{"compound": "Bi₂Hf₄Ir", "space_group": "I4/mcm", "method": "r2SCAN", "reflectance (450 nm) [%]": 45, "reflectance (550 nm) [%]": 49, "reflectance (633 nm) [%]": 49, "reflectance (650 nm) [%]": 49}